Calculated properties

* PbCdOCl2 (space group P2_1/c), (010) surface, 6.0 Å thick film: DFT (PBEsol) γ_surf 0.17 J/m^2
* Ti2Co8CuNi (space group P-4m2): EAM (force field) mean atomic volume 12.5 Å^3/atom
* LiAgSO4 (space group I-4), (100) surface, 12.7 Å thick film: MS0 (remark: doubtful: it includes the strain energy of another functional's geometry) γ_surf 0.32 J/m^2
* YCuIn (space group P-62m), (10-10) surface, 19.3 Å film: SG4 (remark: doubtful: it includes the strain energy of another functional's geometry) γ_surf 1.54 J/m^2
* Zr5Sn3C (space group P6_3/mcm), tin-site antimony, 1 in every 12 substituted: PET-MAD-S 1.6 (machine-learned potential) ΔE_sub -0.47 eV
* chalcopyrite cadmium germanium phosphide (space group I-42d), phosphorus-site tin, 1 in every 16 substituted: hybrid DFT (HSE06) (remark: doubtful: it includes the strain energy of another functional's geometry) ΔE_sub 1.69 eV
* Cr23C6 (space group Fm-3m), carbon-site sulfur, 1 in every 6 substituted: PET-OMat-S (machine-learned potential) ΔE_sub 0.56 eV
* Ti3Ge2 (space group P4/mbm), neutral Ge-on-Ti antisite (4-fold site), 30-atom cell, Ge-rich: optB86b-vdW (remark: doubtful: it includes the strain energy of another functional's geometry) defect formation enthalpy ΔH_f 0.54 eV
* Ba7Sr4Ca (space group P-3m1): PET-MAD-S 1.6 (machine-learned potential) mean atomic volume 58.7 Å^3/atom
* ScIn5Sb2Te4 (space group P1): DFT (r2SCAN) mean atomic volume 29.5 Å^3/atom
* γ-tungsten trioxide, tungsten-site lanthanum (site 2 of 2), 1 in every 8 substituted: DD-r²SCANH calculated largest energy gap near the Fermi level 2.237 eV, calculated gap between the highest occupied and lowest unoccupied levels 2.237 eV, total spin moment m_s of the cell 1 μ_B, largest single-site spin moment (m_max) 0.885 μ_B [expt.: undoped WO3 (P21/c): band gap 2.8 eV (approximate)]
* ScRuGa3 (space group Pm-3m), Sn substituting for Ga (14-fold site), 1 in 18: MS-PBEl (remark: doubtful: it includes the strain energy of another functional's geometry) ΔE_sub -0.12 eV
* InAlSe3, neutral Se vacancy (next to 1 Al) in a sheet, 45-atom cell: hybrid DFT (HSE06) geometric thickness (center to center of the outermost atoms) 6.452 Å, displacement d_max of the most displaced host atom 0.785 Å
* Rb2TeAt6 (space group I4/m): PET-MAD-S 1.6+D3(BJ) (machine-learned potential) (remark: without LO-TO splitting) maximum zone-center phonon frequency (no LO-TO splitting) 136 cm^-1
* W5Mo3 (space group R32), (10-10) surface, 10.2 Å film: optB88-vdW (remark: doubtful: it includes the strain energy of another functional's geometry) γ_surf 3.58 J/m^2
* Ta2VN3 (space group P-6m2), nitrogen-site fluorine (next to 6 Ta), 1 in every 12 substituted: PBEsol+DMFT largest local d moment surviving at long times in the paramagnet 0.164 μ_B, largest equal-time local magnetic moment of any d shell 1.710 μ_B
* SnGe3RuP4 (space group P1): DFT (r2SCAN) ΔH_f -0.20 eV atom⁻¹
* Ag2CuAl4 (space group Imm2), (010) surface, 9.6 Å thick film: r²SCAN+D3(BJ)-ATM (remark: doubtful: the cell's symmetry or starting geometry may have kept it from a lower structure) work function φ 4.39 eV
* Sr4YTe5 (space group I4/m), (110) surface, 21.7 Å film: PET-OMAD-S (machine-learned potential) γ_surf 0.47 J/m^2
* La2Pd4GeAs3 (space group C222), arsenic-site silicon (5-fold site), 1 in every 9 substituted: rev-vdW-DF2 (remark: doubtful: it includes the strain energy of another functional's geometry) ΔE_sub -0.04 eV
* Li2SnI4 (space group P-1): hybrid DFT (HSE06) calculated largest energy gap near the Fermi level 2.509 eV, calculated gap between the highest occupied and lowest unoccupied levels 2.509 eV
* SnGePbSi5 (space group Cm), neutral tin vacancy defect, pure-element reservoirs, 32-atom supercell: DFT (LDA) (remark: doubtful: it includes the strain energy of another functional's geometry) defect formation enthalpy ΔH_f 1.66 eV
* YRhPO (space group P4/nmm), (100) surface, 7.8 Å thick film: hybrid DFT (HSE06) (remark: doubtful) electron affinity χ 3.93 eV
* PdZrAs2 (space group P4/nmm): MGGAC average DOS within approximately ±0.2 eV of the Fermi level 0.553 states/eV per atom